DFT results

According to r²SCAN, La2Mg6Ge3 (space group P-62m, No. 189) has an interband ε2 (0.5 eV) of 8.5, an interband ε2 (0.75 eV) of 20, an interband ε2 (1 eV) of 24, an interband ε2 (1.25 eV) of 29, an interband ε2 (1.5 eV) of 25 and an interband ε2 (2 eV) of 35.
At the r²SCAN level, NbRhCu (space group I4mm, No. 107) shows a states at the Fermi level per eV per atom of its element (Nb 4d) of 1.29, a states at the Fermi level per eV per atom of its element (Rh 4d) of 0.60 and a states at the Fermi level per eV per atom of its element (Cu 3d) of 0.13.
According to r²SCAN, Ca2AuAl (space group Amm2, No. 38) has a mean Bader basin volume (Ca) of 16.2 Å³, a mean Bader basin volume (Au) of 44.0 Å³ and a mean Bader basin volume (Al) of 30.8 Å³.
At the HSE06 level, RbSF5 (space group Pnma) shows a computed least direct gap of 6.56 eV and a computed band gap with spin-orbit coupling of 6.56 eV.
According to HSE06, CsTlThCl6 (space group P-31c, No. 163) has a computed least direct gap of 4.92 eV, a computed band gap with spin-orbit coupling of 4.73 eV and a computed least direct gap with spin-orbit coupling of 4.73 eV.
According to r²SCAN, the 99Ru Mössbauer parameters of Ti6MnRu5 (space group Immm, No. 71) has a mean isomer shift against Ru metal of 0.07 mm/s.
At the r²SCAN level, half-Heusler HfPdSn shows an energy above hull of 0.0 meV/atom, a cohesive energy of 5.35 eV/atom, a density of 10.6 g/cm³ and a formation energy with spin-orbit coupling of -0.772 eV/atom.
According to r²SCAN, Ti12ZnAl3 (space group P4/mmm, No. 123) has an electrons per atom (filled shells, Ti 3d) of 3.0, a band centre from the Fermi level (filled shells, Ti 3d) of -1.24 eV, an electrons per atom (filled shells, Zn 3d) of 9.9, a band centre from the Fermi level (filled shells, Zn 3d) of -7.01 eV, an electrons per atom (filled shells, Al 3p) of 2.6 and a band centre from the Fermi level (filled shells, Al 3p) of -2.48 eV.